{"compound": "Ru2B3", "space_group": "P63/mmc", "method": "WC", "density of states within about 0.4 eV of the Fermi level [states/eV per atom]": 0.210}
{"compound": "Ba2PdCu3Sb4", "space_group": "P-4m2", "system": "neutral Cu vacancy (VCu) (4-fold site), 30-atom supercell", "method": "HSE", "density of states within about 0.4 eV of the Fermi level [states/eV per atom]": 0.343}
{"compound": "Fe2O3", "space_group": "R-3c", "method": "GGA-PBEsol", "remark": "doubtful: the run may have ended in a false, metastable or unconverged electronic or spin state", "density of states within about 0.4 eV of the Fermi level [states/eV per atom]": 0.770, "spin polarisation near the Fermi level [%]": -76.38, "largest spin moment on one atom [μB]": 0.864, "experiment": "ordered moment 4.9 μB (α, for Fe)"}
{"compound": "V4Nb2MoWTe16", "space_group": "Amm2", "method": "LDA", "density of states within about 0.4 eV of the Fermi level [states/eV per atom]": 0.571, "spin polarisation near the Fermi level [%]": -9.08, "largest spin moment on one atom [μB]": 1.044}
{"compound": "ordered BaIn2.5Al1.5", "space_group": "C222", "system": "Ga substituting for Al (GaAl) (5-fold site), 1/9 substitution", "method": "HSE", "density of states within about 0.4 eV of the Fermi level [states/eV per atom]": 0.231}
{"compound": "Ta3V7Ge6", "space_group": "P-62m", "system": "C substituting for Ge (C_Ge) (next to 2 Ge, 2 Ta and 7 V), 1/12 substitution", "method": "vdW-DF2", "density of states within about 0.4 eV of the Fermi level [states/eV per atom]": 0.696}
{"compound": "Zr3ZnN", "space_group": "Cmcm", "method": "HISS", "density of states within about 0.4 eV of the Fermi level [states/eV per atom]": 0.484}
{"compound": "ordered Sn0.5Ge0.1875Si0.3125", "space_group": "Pm", "method": "LDA", "density of states within about 0.4 eV of the Fermi level [states/eV per atom]": 0.098}
{"compound": "Ni8Cu3", "space_group": "C2/m", "method": "r²SCAN", "density of states within about 0.4 eV of the Fermi level [states/eV per atom]": 1.080, "spin polarisation near the Fermi level [%]": -67.73, "largest spin moment on one atom [μB]": 0.726}
{"compound": "L12 VPd3", "method": "LDA", "density of states within about 0.4 eV of the Fermi level [states/eV per atom]": 1.025, "spin polarisation near the Fermi level [%]": 71.63, "largest spin moment on one atom [μB]": 1.172}
{"compound": "Sr2ScTiO6", "space_group": "C2/m", "system": "neutral O interstitial, 30-atom cell", "method": "r²SCAN", "remark": "doubtful", "density of states within about 0.4 eV of the Fermi level [states/eV per atom]": 0.388, "net spin moment of the cell [μB]": 0.770}
{"compound": "MnNi6Sb", "space_group": "P-6m2", "system": "Mg substituting for Mn (MgMn), 16.7% Mg substitution", "method": "r²SCAN", "remark": "not the ground state", "density of states within about 0.4 eV of the Fermi level [states/eV per atom]": 0.749, "spin polarisation near the Fermi level [%]": -42.02, "net spin moment of the cell [μB]": 34.83, "largest spin moment on one atom [μB]": 3.892}